First-principles data

BLYP run on Pd6CuBi (#123) finished: density of states within about 0.4 eV of the Fermi level = 0.874 states/eV per atom
GGA-PBEsol run on La6AlBi (#123) finished: density of states within about 0.4 eV of the Fermi level = 1.196 states/eV per atom
BEEF-vdW run on Ru2Co3 (#156), point defect Pd_Co (site 4 of 6), 16.7% Pd doping finished: density of states within about 0.4 eV of the Fermi level = 1.040 states/eV per atom, spin polarisation near the Fermi level = -25.70 %, net spin moment of the cell = 7.818 μB, largest spin moment on one atom = 1.801 μB
HSE06 hybrid DFT run on CaLa2CBi (P4/mmm), neutral C vacancy, 30-atom cell finished: density of states within about 0.4 eV of the Fermi level = 0.521 states/eV per atom
r2SCAN meta-GGA run on Sr4Zn3Si (#25), point defect Al_Zn (site 1 of 3), sublattice concentration 1/12 finished: density of states within about 0.4 eV of the Fermi level = 0.693 states/eV per atom
r2SCAN+D3(BJ)-ATM run on Zr3TaS8 (#166) finished: density of states within about 0.4 eV of the Fermi level = 0.309 states/eV per atom
N12 run on ordered MoVS2.5Te1.5 (#156), point defect Va_Te⁰ (site 1 of 3), 36-atom simulation cell finished: density of states within about 0.4 eV of the Fermi level = 0.522 states/eV per atom, spin polarisation near the Fermi level = -11.44 %, net spin moment of the cell = 4.08 μB, largest spin moment on one atom = 0.625 μB
TM run on Heusler NbNi2Ga (Fm-3m) finished: density of states within about 0.4 eV of the Fermi level = 0.655 states/eV per atom
r2SCAN meta-GGA run on Mg2Ir2Ga (#127) finished: density of states within about 0.4 eV of the Fermi level = 0.204 states/eV per atom
r2SCAN meta-GGA run on Ta3WCo8 (#156) finished: density of states within about 0.4 eV of the Fermi level = 1.368 states/eV per atom
DFT-LDA run on TiCo2P2 (#164), point defect Fe_Co, 25% Fe doping finished: density of states within about 0.4 eV of the Fermi level = 0.805 states/eV per atom
HSE12 run on Y3Zn2Al3 (Cmcm) finished: density of states within about 0.4 eV of the Fermi level = 0.490 states/eV per atom
DFT-LDA run on CrFe4Rh (#216) (remark: doubtful) finished: density of states within about 0.4 eV of the Fermi level = 1.113 states/eV per atom, spin polarisation near the Fermi level = 12.18 %, largest spin moment on one atom = 1.687 μB
GGA-PBEsol run on ScPd5Al4 (#123) finished: density of states within about 0.4 eV of the Fermi level = 0.448 states/eV per atom
BEEF-vdW run on Ba6NO3F2 (C2/m) finished: density of states within about 0.4 eV of the Fermi level = 0.202 states/eV per atom
HSE06 hybrid DFT run on GdNiGa4 (P21/m) finished: density of states within about 0.4 eV of the Fermi level = 0.246 states/eV per atom, spin polarisation near the Fermi level = 1.96 %, largest spin moment on one atom = 7.103 μB